Within HSE06 on r2SCAN geometries, an O atom (bonded to 2 In and 1 Zn; 2.80 Å from the defect) at an O vacancy holding one H (charge -1; as H on metal; the missing O was bonded to 1 In, 1 Ga and 2 Zn; nearest metals Ga at 1.9 Å, Zn at 2.4 Å, Zn at 2.5 Å, In at 2.9 Å and Ga at 3.4 Å) in a-InGaZnO4 cooled at a rate of 270 × 10¹² K/s (remark: such values missed their lab check; a learned potential made the glass; it may ionize in a larger cell; metals trap two of the electrons, and in HSE06 such forms are almost never as stable as charge +1) is found to have a quadrupole coupling C_Q of ¹⁷O of 5.70 MHz.